Calculated properties

Al(N(CH3)2)2Cl adsorbed on Al/Ru-terminated RuAl(110)
functional: rev-vdW-DF2
d(Al_ads–Ru_surf), shortest: 2.62 Å
shortest aluminum-aluminum bond from adsorbate to surface: 2.73 Å
d(N_ads–Ru_surf), shortest: 2.28 Å
Al–N bond length in the adsorbate: 1.90 Å
maximum C–N bond distance in the adsorbate: 1.48 Å
Al–Cl bond length in the adsorbate: 2.18 Å

a shorted capacitor of polar (Pca21) Hf0.5Zr0.5O2 (001) between Ti-ended TiN(111) electrodes, 8 cation planes thick, ordered alloy, rock-salt TiN strained to fit the film, abrupt single-domain model, polarization counted from cubic fluorite, with W in place of all the outermost cations and 1 O added for each outermost cation at its top interface, polarized toward the top interface, at the interface that the polarization points toward
functional: r2SCAN+rVV10
remark: not checked against measurements; the film reconstructed here
interfacial O–Ti contact density (O in the film, Ti in the electrode): 35.3 per nm²
minimum O(film)–Ti(electrode) interatomic distance d_min: 1.89 Å
average O(film)–Ti(electrode) bond length: 2.08 Å
interfacial W–Ti contact density (W in the film, Ti in the electrode): 25.2 per nm²
minimum W(film)–Ti(electrode) interatomic distance d_min: 2.70 Å
average W(film)–Ti(electrode) bond length: 3.39 Å

amorphous In-Zn mixed oxide with a molar In-to-Zn ratio of 2:1, O atom (neighbours In at 2.04 Å (which has 5 O), In at 2.10 Å (5 O), In at 2.10 Å (5 O); 3.03 Å from the defect) at an O vacancy (charge +2; the missing O was bonded to 4 In and 1 Zn; nearest metals Zn at 2.3 Å, In at 2.4 Å, In at 2.4 Å, In at 2.5 Å and In at 2.8 Å)
functional: LAK ΔSCF on r2SCAN geometries
remark: not checked against measurements; a learned potential made the glass; includes a lasting rearrangement of the glass; without the cell's charged background, about 0.2 eV higher per unit of positive charge
XPS chemical shift ΔEb of the O 1s level relative to its mean in the defect-free film: -0.20 eV

amorphous In-Ga mixed oxide with a molar In-to-Ga ratio of 2:1, In atom (bonded to 5 O; 3.34 Å from the defect) at interstitial H (charge -1; as H on metal; nearest metals Ga at 1.7 Å, In at 2.2 Å, In at 2.8 Å, Ga at 2.9 Å and Ga at 3.1 Å)
functional: HSE06 on r2SCAN geometries
remark: such values missed their lab check, which had only other elements; a learned potential made the glass; the structure isn't a minimum in HSE06; usually not the lowest form at this charge
¹¹⁵In nuclear quadrupole coupling constant (C_Q): 194 MHz

Au (Fm-3m), Cu diffusing by the vacancy mechanism, substitutional on the Au site, paired with V_Au
functional: RPBE on r2SCAN geometries
remark: the same calculation in r2SCAN missed its lab check on differences between solutes
diffusion activation energy at the equilibrium vacancy concentration: 0.78 eV
activation energy of diffusion at a fixed vacancy concentration: 0.49 eV

gas-phase ligand exchange Ir(acac)(cod) + SiH(CH3)3 → IrH(cod) + Si(CH3)3(OC(CH3)(CHC(CH3)(O))), acac: acetylacetonate, cod: 1,5-cyclooctadiene
functional: ωB97M-V//ωB97X-D3(BJ)
remark: not checked against measurements; one step's saddle wasn't found in DFT
H(TS) − ΣH(isolated starting reactants) at 298 K for step 2 of 2 on the singlet path: 87.4 kJ mol⁻¹

wurtzite ZnS with Mg on 50% of the cation sites, stress-free, one quasi-random Zn24Mg24S48 cell, uniform polarization reversal through the layered hexagonal structure
functional: DFT (PBEsol)
remark: the same calculation in r2SCAN+rVV10 missed its lab check; real films switch at far lower fields
intrinsic coercive field from the maximum slope of the switching path, forward: 23.4 MV/cm
intrinsic Ec from the steepest slope of the path (backward): 23.3 MV/cm

InAl3P4 (P-43m), S_P, atomically ordered alloy
functional: r2SCAN with HSE06 band edges + a hydrogenic model with r2SCAN's band mass
remark: the host's gap may be too narrow; this method missed its lab check
(1+/0) donor level above the valence band: 2.32 eV
(1+/0) donor level below the conduction band: 0.08 eV

HfZrO4 (Pc), W_Hf-Ga_Hf pair, polar orthorhombic phase, Hf and Zr in alternate (001) planes, charge -1, spin 1, about C1 symmetry, nucleus: Zr with 7 O at 2.08 to 2.29 Å, 3.38 Å from the atom with the most spin
functional: DD-PBE0 on HSE06 geometries
net spin within the atom's Voronoi cell: 0.007 electrons

SiO2(101) (α-cristobalite, 4.9 single silanols/nm²), reaction O-InMe2* + tBuOH → O-InMe(OtBu)* + CH4 (co-reactant's ligand exchange; following O-H* + InMe3 → O-InMe2* + CH4; the grafted In is bonded to one O and one OH of the surface), simulation box cross-sectional area: 1.63 nm2
functional: r2SCAN+rVV10
remark: this method missed its lab check on barriers
forward barrier from the adsorbed state: 1.21 eV
energy of the transition state with respect to the infinitely separated reactants: 0.13 eV
Ea,rev (from adsorbed products): 1.43 eV

TaN (P-62m), Co diffusing interstitially
functional: PBEsol on r2SCAN geometries
remark: not checked against measurements
diffusion barrier along [001]: 1.64 eV
barrier to long-range 3D migration: 2.86 eV

SiO2 on Si(001), O atom (bonded to 1 Si at 1.62 Å and 1 Sb at 1.98 Å with an angle of 135°; bonded to the added Sb; 1.7 Å into the amorphous SiO2 from the interface) at a Si dangling bond (backed by three O) with Sb in place of the Si (charge 0; 3.0 Å into the amorphous SiO2 from the interface) in a stack
functional: HSE06 ΔSCF
remark: atoms' shifts narrowly missed their lab check; one small model of the interface
core-level shift (CLS) of O 1s from its mean binding energy inside the pristine (defect-free) amorphous SiO2: -1.52 eV

reactant complex of the gas-phase ligand exchange NbH3Cp2 + Al(CH3)3 → NbH3(CH3)Cp + Al(CH3)2Cp, multiplicity = 1
functional: ωB97X-D3(BJ)
entropy with respect to the infinitely separated reactants (298 K, 1 bar): -174.4 J/(mol K)
Nb–Al distance for the extra bond between the two reactants: 3.42 Å
Nb-Al MBO (additional reactant–reactant bond): 0.23
H–Al distance for the extra bond between the two reactants: 1.80 Å
H-Al MBO (additional reactant–reactant bond): 0.23
total Hirshfeld charge of the reactant 1 fragment: 0.30 e

V_O in amorphous In-Ga-Zn-O (In:Ga:Zn = 5:1:3 at. ratio), 168-atom supercell, sample 2
functional: HISS
remark: a learned potential made the glass; not checked against measurements; corrected for the glass's own relaxation
percolation threshold energy for long-range hopping above the most stable site, charge state +2: 1.97 eV

amorphous oxide with a metal composition of In:Ga:Zn = 5:1:6, O atom (bonded to 3 In and 1 Zn; 3.08 Å from the defect) at an O vacancy with one H 3.3 Å away (charge -1; as H on metal; the missing O was bonded to 2 In and 2 Zn; the metals nearest to the vacant site are In at 1.6 Å, Zn at 1.8 Å, Zn at 2.0 Å, Zn at 2.3 Å and Zn at 3.6 Å)
functional: HSE06 on r2SCAN geometries
remark: such values missed their lab check; a learned potential made the glass; it may ionize in a larger cell; metals trap two of the electrons, and in HSE06 such forms are almost never as stable as charge +1
¹⁷O QCC (C_Q): 1.99 MHz

a 6-layer stack of MoS2 in AbA BcB AbA BcB CaC AbA stacking, sites lettered from the bottom, anions in capitals
functional: rev-vdW-DF2
remark: not checked against measurements; this method probably binds layers somewhat too strongly
Eb per interface: 22.66 meV/Å^2

α-Ga2O3 (R-3c), Ar_i
functional: r2SCAN with HSE06 band edges
remark: the carriers may be the host's own; a lower state may be missing; an unsure finite-size correction; the host's gap may be too narrow; the carriers probably lie mostly on the host's atoms
(3+/2+) triple donor level above the valence band: 1.26 eV
(3+/2+) triple donor level below the conduction band: 3.38 eV

amorphous In-Zn mixed oxide with a molar In-to-Zn ratio of 1:2, In atom (bonded to 5 O; 3.16 Å from the defect) at interstitial H (charge +1; as a hydroxyl; nearest metals Zn at 2.4 Å, Zn at 2.5 Å, In at 2.7 Å, In at 2.7 Å and Zn at 3.0 Å)
functional: LAK on r2SCAN geometries
remark: such values missed their lab check, which had only other elements; a learned potential made the glass
¹¹⁵In nuclear quadrupole coupling constant (C_Q): -130 MHz

clean (110) surface of In0.5Ga0.5As, recoil ejection of In from the surface, kick 50° from the outward normal at a random open azimuth to the In atom with 3 In-As bonds to the surface, 0.71 Å below the highest atom, 1.46 nm² cell at 0 K, single trajectory after a 9.646 eV recoil
functional: r2SCAN molecular dynamics
remark: may be off, as the trajectory didn't conserve energy well
PE gain (t = 164.8 fs): 3.15 eV
PE gain (t = 193.19 fs): 3.70 eV
PE gain (t = 228.95 fs): 4.30 eV
PE gain (t = 269.92 fs): 4.48 eV

amorphous In-Ga mixed oxide with a molar In-to-Ga ratio of 1:1, Ga atom (neighbours O at 1.81, 1.82 and 1.83 Å; H at 1.74 Å; nearest metal Ga at 2.90 Å; 1.74 Å from the defect) at an O vacancy holding one H (charge +1; as H on metal; the missing O was bonded to 1 In and 2 Ga; nearest metals Ga at 1.9 Å, Ga at 1.9 Å, In at 2.4 Å, In at 3.4 Å and Ga at 3.5 Å)
functional: r2SCAN meta-GGA
remark: such values missed their lab check; a learned potential made the glass
NQCC C_Q for Ga-71: 21.1 MHz
quadrupole asymmetry parameter η: 0.63

cubic Y2O3, Fe_Y, 6-fold O-coordinated Y site, mean distance 2.28 Å, total magnetic moment 5 μB for q = 0 and 4 μB for q = -1
functional: DD-r2SCAN
(0/1-) acceptor level above the valence band: 4.13 eV
(0/1-) acceptor level below the conduction band: 2.69 eV

θ-Al2O3 (C2/m), H_i-V_Al pair, charge 0, C1 symmetry, atom: the defect's H, with 1 O as neighbours
functional: r2SCAN meta-GGA
H···O distance to the nearest acceptor that the O–H bond points toward: 2.12 Å
O···O distance to the nearest acceptor that the O–H bond points toward: 2.93 Å
θ(O-H...O) to the closest acceptor in front of the O-H bond: 140 degrees

AlAs (F-43m), Zn_i at the 90° Al-core Shockley partial, Burgers vector 1/6⟨112⟩, line along ⟨110⟩, glide plane (111), core structure: glide set, with the double-period reconstruction, one defect per 16.1 Å of line
functional: HSE06 on r2SCAN geometries
remark: not checked against measurements; includes the potential of a charged line, which depends on the cell
ε(+2/0) − E_VBM,bulk at the core: 1.52 eV

amorphous Ga-Zn oxide (Ga:Zn = 5:1), Ga atom (bonded to 4 O; to 5 O without the defect; 3.99 Å from the defect) at an O vacancy (charge +2; the missing O was bonded to 2 Ga and 1 Zn; nearest metals Ga at 1.6 Å, Ga at 2.4 Å, Zn at 2.8 Å, Ga at 3.4 Å and Ga at 3.6 Å)
functional: HSE06 on r2SCAN geometries
remark: such values missed their lab check; a learned potential made the glass
NQCC C_Q for Ga-71: 33.5 MHz

hydrogen interstitial (H_i) in amorphous In-Ge oxide with In:Ge = 5:1, sample-averaged value
functional: DD-PBE0
remark: a learned potential made the glass; not checked against measurements
(+1/-1) transition level below the conduction band minimum (most stable site for each charge state, hydride only for charge -1): -0.89 eV

step in which adsorbed cyclo[C(CH3)(SiH2)CHCHCHCH] gives up H to the Si-terminated ZrSi2(021) surface (axes c < a < b), leaving cyclo[C(CH3)(SiH)CHCHCHCH]*
functional: r2SCAN+rVV10//rev-vdW-DF2
remark: the same calculation in rev-vdW-DF2 missed its lab check; the barrier may be too low, as DFT didn't follow the whole path
reaction barrier measured from the adsorbed reactant: 0.70 eV

rock-salt ZnO co-doped with 8.33 at.% Li and 8.33 at.% Al (cation basis), unstressed, disorder represented by a single Zn40Li4Al4O48 quasirandom cell
functional: r2SCAN+rVV10
effective coordination number around O: 5.7
average bond length of O: 2.096 Å

interstitial H in amorphous In-Sn-Zn oxide (In:Sn:Zn = 1:1:1), 150-atom sample no. 1, Fermi level at the conduction band minimum, against ½H2
functional: HSE06 (relaxed in HSE06)
remark: a learned potential made the glass; not checked against measurements; includes a lasting rearrangement of the glass
energy of formation at the most favourable site as a hydroxyl group with two neighbouring trapped electrons (charge -1): 0.36 eV

AlN, Zr_Al-Sc_Al pair, charge +1, atom: Zr with 4 N at 2.03 to 2.06 Å, part of the defect
functional: HSE06 ΔSCF on r2SCAN geometries
remark: such values missed their lab check, which had only other elements
Zr 3d core-level binding energy shift relative to substitutional Zr on the Al site in charge state +1: -0.08 eV

gaseous CCl3O, name: trichloromethoxy radical
functional: binary-encounter-Bethe (BEB) theory on G0W0 levels//ωB97X-D3(BJ)
remark: not checked against measurements
rate coefficient for ionization by electron impact (Maxwell–Boltzmann distribution, k_BT_e = 2 eV): 1.6e-16 m³/s
rate coefficient for ionization by electron impact (Maxwell–Boltzmann distribution, k_BT_e = 3 eV): 1.8e-15 m³/s
rate coefficient for ionization by electron impact (Maxwell–Boltzmann distribution, k_BT_e = 5 eV): 1.4e-14 m³/s
rate coefficient for ionization by electron impact (Maxwell–Boltzmann distribution, k_BT_e = 10 eV): 8.1e-14 m³/s

adsorbate-free Mo(110), C atom (bonded to 3 C, and to Mo of the surface) of intact adsorbed Ru(EtCp)2, at a coverage of 0.89/nm²
functional: RPBE ΔSCF on r2SCAN+rVV10 geometries
remark: not checked against measurements; partly dissociated, with a bond stretched by over 18%
core-level C 1s binding-energy shift (relative to C bonded to 3 C and Ru in gaseous Ru(EtCp)2, after adding the adsorbate-free surface's work function): -0.89 eV

Ge(100)-2×1 saturated with one OH and one H per dimer (OH groups aligned on one side of the row), band of the rock of CH3 bonded to C (mixed with the rock of CH2 bonded to C and N; the lower in wavenumber of 2 such; one mode per cell) at the reacting site after the step O-H* + Hf(NEtMe)4 → O-Hf(NEtMe)3* + HNEtMe, computational cell 1.3 nm² in area
functional: r2SCAN+rVV10
remark: the product may have lower forms
relative contribution of the named vibration to the band: 45 %